Simulation summary

Crystal, Space group, Case, Method, Remark, Result
MgO, Fm-3m, "Cd on Mg's site, neutral, 1e20 defects/cm³", r2SCAN + T-matrix and Boltzmann transport, this method missed its lab check, "kL (T = 300 K, boundary scattering length 20 nm) 17.0 W/(m·K); kL (T = 300 K, boundary scattering length 100 nm) 25.9 W/(m·K); kL (T = 300 K, boundary scattering length 1000 nm) 33.5 W/(m·K)"
deprotonation of [Hf(C6H5O7)(OH)(H2O)3] to [Hf(C6H5O7)(OH)2(H2O)2]⁻ and H⁺ in aqueous solution, -, "ligand, in any protonation state: citrate", r2SCAN-D4/SMD//B3LYP-D4 with no outer waters and a literature proton hydration energy, the same calculation in ωB97M-V/SMD missed its lab check; the method's mean absolute error on like measurements is 4.0 log units, −log₁₀ Ka (T = 25 °C) 3.4
Rh2Si, Pnma, O interstitial (O_i), RPBE, not checked against measurements, "relative formation energy of O (most stable site = 0) under extreme Rh-rich conditions, at which a native defect forms at no energy cost 0.63 eV; relative formation energy of O (most stable site = 0) under extreme Si-rich conditions, at which a native defect forms at no energy cost 1.12 eV; ΔEf relative to the most stable O site (midpoint chemical potentials) 0.47 eV"
twofold-coordinated N with a dangling bond (bonded to two Si) near the Si2N2O/Si(001) interface, -, "0.9 Å into the amorphous Si2N2O from interface 1, total charge +1, reaction: among the atoms of N-H + H on an anion, a step that breaks Si-H, Si-Si, Si-H and N-H and forms Si-Si, Si-N and H-H", HISS, one path at one site in one model; an end point may not be fully relaxed; the path dips below its start; not checked against measurements, energy change of the reaction (products minus reactants) 0.10 eV
a-In–Ga–Zn–O with cation ratio In:Ga:Zn = 1:3:2, -, "Ga atom (bonded to 4 O; 3.41 Å from the defect) at an O vacancy (charge 0; the missing O was bonded to 2 Ga and 1 Zn; nearest metals Ga at 1.5 Å, Ga at 1.8 Å, Zn at 2.7 Å, Ga at 3.4 Å and Zn at 3.5 Å)", HSE06 on r2SCAN geometries, such values missed their lab check; a learned potential made the glass, gallium-71 quadrupolar coupling C_Q -12.5 MHz
an isolated pair of neutral Ga and Pd atoms, -, lowest electronic state found, scalar-relativistic r2SCAN, -, HOMO eigenvalue at an interatomic distance of 0.3 Å -1.54 eV; HOMO eigenvalue at an interatomic distance of 0.35 Å -5.81 eV; HOMO eigenvalue at an interatomic distance of 0.4 Å -6.21 eV; HOMO eigenvalue at an interatomic distance of 0.45 Å -5.27 eV; HOMO eigenvalue at an interatomic distance of 0.5 Å -4.94 eV; HOMO eigenvalue at an interatomic distance of 0.6 Å -3.68 eV
amorphous Al2O3 with 7.2 OH per 100 Å² of surface, -, "reaction Mo(CO)6 → Mo(CO)5* + CO at a full inhibitor layer of butyl(dimethylamino)dimethylsilane (bound by SiMe2(nBu)(NMe2) + H* → SiC6H15* + C2H7N; 2.7 per nm²), 1.11 nm² cell", r2SCAN+rVV10, "not checked against measurements; from a constrained structure, not a true saddle; one patch of a glass that a learned potential made; the slab has a lower form", transition-state energy referenced to the reactants at infinite separation 5.24 eV; energy barrier with respect to the adsorbed state 5.72 eV
"clean Si(001)-2×1, with one As atom just under the site", -, "reaction SiH4(g) → SiH3* + H* (dissociative adsorption) at the two atoms of one dimer (bare Si and bare Si), 2.36 nm² cell", r2SCAN+rVV10, -, "ZPE correction to the activation barrier, relative to the adsorbed state -0.02 eV; ΔZPE of the transition state relative to the separated reactants 0.02 eV; change in zero-point energy on adsorption, before reaction 0.04 eV; zero-point correction to ΔE_rxn, from the separated reactants to the product 0.06 eV"
Si(110) with a monolayer of H (one on each outermost Si atom), -, "etch step (*Si)SiH3 + H(g) → *Si• + SiH4(g) (H• breaking the last Si-Si back bond; once the site has reacted with 2 H2), 1.25 nm² cell", r2SCAN+rVV10, "its k-points omit Γ, so the gap may be too wide", highest occupied level of the slab relative to the vacuum level before reaction -5.33 eV; pre-reaction lowest unoccupied energy level of the slab with respect to vacuum -3.22 eV
solid Co(cod)(C5H5), -, "molecular crystal, space group P21/c, 4 formula units per primitive cell", r2SCAN-D4//rev-vdW-DF2, the same calculation in rev-vdW-DF2 missed its lab check on differences between like compounds, electronic sublimation energy (no vibrational corrections) 95.2 kJ/mol; enthalpy of sublimation at 298 K 89.5 kJ/mol; D4 dispersion contribution to the static sublimation energy 60.4 kJ/mol
amorphous In-Ga-Zn oxide (In:Ga:Zn = 2:3:1), -, "Ga atom (bonded to 4 O; 3.80 Å from the defect) at an O vacancy holding one H (charge -1; as H on metal; the missing O was bonded to 1 In, 2 Ga and 1 Zn; nearest metals Zn at 1.5 Å, Ga at 1.8 Å, Ga at 2.1 Å, Zn at 2.6 Å and In at 3.6 Å)", LAK on r2SCAN geometries, "such values missed their lab check; a learned potential made the glass; metals trap two of the electrons, and in HSE06 such forms are almost never as stable as charge +1", gallium-71 quadrupolar coupling C_Q 17.0 MHz
ferroelectric LiNbO3, R3c, Cu on Li's site, DD-RSH-CAM, -, dNN(Cu–O) at q = +1 2.01 Å; off-centre displacement of the Cu atom at charge +1 0.10 Å; dNN(Cu–O) at q = 0 2.04 Å; off-centre displacement of the Cu atom at charge 0 0.58 Å; dNN(Cu–O) at q = -1 2.04 Å; off-centre displacement of the Cu atom at charge -1 0.61 Å
the gas-phase reaction GaMe2(OCH2CF3) → GaMe2 + OCH2CF3, -, -, PBE0-D3(BJ), not checked against measurements, ΔH_diss(298 K) of the bond 399.3 kJ/mol; entropy change of the reaction at 298 K and 1 bar 184 J/(mol K)
V_O near the a-Al2O3/a-InGa3Zn2O8 interface, -, 4.9 Å into the amorphous InGa3Zn2O8 from interface 1, HISS, one site in one model; a metastable level in HSE06; the glass itself may hold the carrier; a lower structure may be missing; the same calculation in HSE06 missed its lab check, defect level (+2/+1) above EV of a-InGa3Zn2O8 3.31 eV
hydroxylated m-ZrO2(-111) slab with 4.5 bridge-bonded OH per nm² of surface, -, "surface Zr atom (bonded to 6 O, and to F of the adsorbate; 1.5 Å below the adsorbate-free surface's top heavy atom) beside reacted XeF2 (split into Xe (with no bond to the surface) and 2 × F (on Zr)), coverage 0.75 per nm²", r2SCAN ΔSCF on r2SCAN+rVV10 geometries, "its lab check passed, but had no case like this; its calibration, in a metal, may not carry over; other products may be lower; less sure for a transition metal in a compound", BE(Zr 3d5/2) relative to E_vac of the surface prior to adsorption (single-line experimental calibration) 185.98 eV
on-surface decomposition Hf(N(CH3)2)* → Hf* + N(CH3)2* over Hf/N-terminated HfN(100), -, -, optB88-vdW//rev-vdW-DF2, the same calculation in rev-vdW-DF2 missed its lab check; the program warned about an electronic state, activation barrier relative to the adsorbed reactant 1.19 eV